Calculated properties

r²SCAN on r²SCAN+rVV10 geometries gives an O atom (bonded to C, and to Hf of the surface) of intact adsorbed acetone on fluorinated (1̄11) facet of m-HfO₂ (θ_F = 18.3 nm⁻²) (coverage 0.76 per nm²) (remark: the surface is metastable, as it has a lower form; a bond of the surface opens) a Bader charge on O in the ground state of -1.23 e, a final-state Bader charge of O, including the core-hole charge of -0.73 e and a core-hole-induced increase in the adsorbate's Bader electron count (overestimates CT) of 0.16.
RPBE ΔSCF on r²SCAN+rVV10 geometries gives an Al atom (bonded to 3 H and N) of intact adsorbed AlH3(NMe3) on (2×2) phase of fcc-site O on Ir(111) at 1/4 ML coverage (coverage 0.98 per nm²) (remark: its lab check passed, but had no case like this; its calibration, in a metal, may not carry over; at best metastable, as a reacted form is lower) an Al 2p3/2 binding energy (referenced to the Fermi level, calibrated to one measured line) of 72.12 eV.
r²SCAN+rVV10 gives the ligand transfer O* + NbCl5 → O-NbCl4* + Cl*, which hands Cl to a top Ga atom (originally bonded to 3 O) on clean β-Ga₂O₃(010) surface (1.37 nm² cell) (remark: not checked against measurements; a barrierless path may exist; a higher saddle may lie on the way; includes a rearrangement of the surface; the surface is metastable, as it has a lower form) a reverse barrier of 0.84 eV.
LAK ΔSCF on r²SCAN geometries predicts that a Ga atom (neighbours O at 1.83, 1.86, 1.88 and 1.91 Å; nearest metal Ga at 2.84 Å; 2.13 Å from the defect) at an O vacancy (charge +2; the missing O was bonded to 1 Ga and 2 Zn; nearest metals Zn at 2.1 Å, Ga at 2.1 Å, Zn at 2.9 Å, In at 2.9 Å and Ga at 3.1 Å) in a-InGaZnO₄ (cooling rate 3 K/ps) (remark: not checked against measurements; a learned potential made the glass; includes a lasting rearrangement of the glass; without the cell's charged background, about 0.2 eV higher per unit of positive charge) has a gallium 2p core-level binding energy minus its mean value in the film without defects of 0.50 eV.
rev-vdW-DF2//r²SCAN+rVV10 gives the reaction AsH3(g) + CH3* → AsH2* + CH4(g) (exchange with a surface group; the molecule's H atom bonds to the surface group's C atom, and the rest of the molecule stays on the surface) at a surface Ga atom on otherwise clean GaAs(110) surface (a neighbouring As bears H, 1.35 nm² cell) (remark: not checked against measurements) a barrier height referenced to the adsorbed state of 1.00 eV, a TS energy vs. separated reactants of 0.47 eV and a reverse activation energy from the adsorbed products of 1.54 eV.
ωB97M-V/SMD//B3LYP-D4 predicts that the neutral aqueous hydrolysis of Si(SiH₃)₃-H (a molecular model of silicon) at the Si–H bond (no further explicit waters, etchant at 1 mol/L, direct path with no adduct) (remark: this method missed its lab check; the change with temperature is unreliable) has a ΔG‡ at 80 °C (maximum rise in G from the reactants or any prior minimum) of 194.6 kJ/mol, a log10 of the Eyring rate constant per bond (s⁻¹) in pure water at 80 °C of -15.9, a ΔG‡ at 160 °C (maximum rise in G from the reactants or any prior minimum) of 201.8 kJ/mol and a log10 of the Eyring rate constant per bond (s⁻¹) in pure water at 160 °C of -11.4.
r²SCAN+rVV10 predicts that the etch step (*N)2(*NH)SiH + H2O(g) → (*N)2SiH(OH)···*NH2 (H2O adding across the Si-N back bond (to *NH)) on β-Si₃N₄(0001) with 6.0 Si-H and 6.0 NH per nm² (1.50 nm² cell) has a Si-O distance at the transition state (a bond that the reaction forms) of 1.89 Å, a N-H distance at the transition state (a bond that the reaction forms) of 1.30 Å, a scissile O–H bond length in the transition structure of 1.18 Å and a lower limit on the imaginary-mode frequency νi at the saddle point of 1032 cm^-1.
r²SCAN ΔSCF on HSE06 geometries predicts that an O atom (bonded to 1 O at 1.46 Å and 2 Al at 1.87 to 1.90 Å; bonded to the added O; 3.4 Å into the amorphous Al2O3 from the interface) at interstitial O (charge 0; 2.9 Å into the amorphous Al2O3 from the interface) in a stack of amorphous InGa₃Zn₂O₈ with an amorphous Al₂O₃ overlayer (remark: atoms' shifts narrowly missed their lab check; one small model of the interface; includes a wider rearrangement of the stack; a final state kept from drawing electrons into an empty level) has a ΔBE (O 1s, same atom, with defect minus without) of 2.56 eV.
r²SCAN+rVV10 predicts that the band of the rock of CH3 bonded to Al (mixed with the bend of OH bonded to two Al; antisymmetric Al-C stretch of CH3 bonded to Al; the 3rd highest in wavenumber of 3 such; 7 modes per cell) at the reacting site after the step O-SiMe3* + Al2Me6 → O-Al2Me5* + SiMe4 (earlier: SiMe3(NMe2) binds at O-H and loses NMe2 as HNMe2) on hydroxylated α-Al2O3(0001), with 15.3 bridging OH per nm² (1.4 nm² cell) (remark: the product may have lower forms; less sure, as it couples to atoms that were held) has a contribution of the assigned motion to the band of 46 %.
HSE06 on r²SCAN geometries predicts that an O atom (bonded to 2 In, 1 Ga and 1 Zn; to 1 In, 1 Ga and 1 Zn without the defect; 2.71 Å from the defect) at an O vacancy (charge +2; the missing O was bonded to 1 In and 2 Ga; nearest metals Ga at 1.7 Å, In at 2.3 Å, Ga at 2.9 Å, Ga at 3.0 Å and In at 3.5 Å) in amorphous multicomponent oxide with In, Ga and Zn cations in a mole ratio of 3:2:1 (remark: such values missed their lab check; a learned potential made the glass; the sign means little, as η is near 1) has a ¹⁷O quadrupolar coupling constant C_Q of 4.66 MHz.
r²SCAN+rVV10 predicts that monoclinic (P21/c) Hf0.5Zr0.5O2 with Mg on 3.12% of the cation sites and Ta on 6.25% of the cation sites (stress-free, one quasi-random Zr15Hf14Ta2MgO64 cell) has an ECN(Ta) of 6.7, an average bond length of Ta of 2.046 Å, an ECN(Hf) of 6.7, an average bond length of Hf of 2.126 Å, an ECN(Zr) of 6.6 and an average bond length of Zr of 2.135 Å.
DD-PBE0 on HSE06 geometries gives the point defect Li_Mg in magnesia (MgO) (charge +1, spin 1, about Cs symmetry, nucleus: O with 5 Mg at 2.07 to 2.11 Å and 1 Li at 2.09 Å, 2.97 Å from the atom with the most spin) (remark: HSE06, which gave the structure, may spread the hole too far) a ¹⁷O isotropic hyperfine coupling constant of -4.60 MHz, an electron–nuclear dipolar coupling constant T for ¹⁷O (A∥ = A_iso + 2T) of -5.63 MHz, a ¹⁷O quadrupole coupling constant of -1.24 MHz and an integrated spin magnetization in the atom's Voronoi volume of 0.076 electrons.
LAK on r²SCAN geometries gives an O atom (bonded to 1 In and 2 Ga; 3.89 Å from the defect) at an O vacancy with one H 3.9 Å away (charge -1; as H on metal; the missing O was bonded to 2 Ga and 1 Zn; the metals nearest to the vacant site are Ga at 1.3 Å, Ga at 2.1 Å, In at 2.1 Å, Ga at 3.3 Å and Ga at 3.4 Å) in amorphous multicomponent oxide with In, Ga and Zn cations in a mole ratio of 1:2:1 (remark: such values missed their lab check; a learned potential made the glass; metals trap two of the electrons, and in HSE06 such forms are almost never as stable as charge +1; the sign means little, as η is near 1) a ¹⁷O quadrupolar coupling constant C_Q of -4.95 MHz.
r²SCAN+rVV10 gives a shorted capacitor of tetragonal (P4mm) PbTiO₃ (001) on SrO-ended SrRuO₃(001) and under Ag(001) (17 cation planes thick, ending in TiO2, cubic perovskite SrRuO3 and fcc Ag strained to fit the film, abrupt single-domain model, polarized away from the top interface, planes counted from the interface that the polarization points away from) (remark: not checked against measurements; the top electrode is strained by up to 5.0%) a mean Bader charge per cation in cation plane 13 of 2.31 e, a mean Bader charge per cation in cation plane 14 of 1.43 e, a mean Bader charge per cation in cation plane 15 of 2.30 e, a mean Bader charge per cation in cation plane 16 of 1.43 e and a mean Bader charge per cation in cation plane 17 of 2.27 e.
RPBE//rev-vdW-DF2 gives the elementary reaction SiH₃CH₃* → SiH₂CH₃* + H* on the Si-terminated (111) surface of C54-phase TiSi₂ at a preadsorbed F coverage of 15.4 nm⁻² (1.36 nm² cell) (remark: the layer has a lower arrangement that the search missed; the surface itself rearranges; counts from the reactant's rearranged layer; the top may be too high, as its layer is in a higher form than the reactant's; may include a further rebuilding of the surface) an Ea,app (from the gas-phase reactant) of 3.06 eV.
r²SCAN ΔSCF on r²SCAN+rVV10 geometries gives a surface Zn atom (bonded to 4 O, and to F of the adsorbate; 1.2 Å below the adsorbate-free surface's top heavy atom) beside intact adsorbed BF3 on hydroxylated wurtzite ZnO(0001), with 5.6 bridging OH per nm² (coverage 0.92 per nm²) (remark: its lab check passed, but had no case like this; the slab has an unscreened polarization field; the slab's own field lowers the top's lines by roughly 0.2 eV against the substrate's; a bond of the surface opens) a Zn 2p3/2 relative binding energy (substrate line set to zero) of 0.49 eV and a Zn 2p3/2 XPS shift due to initial-state effects, measured from the substrate's own peak of 0.05 eV.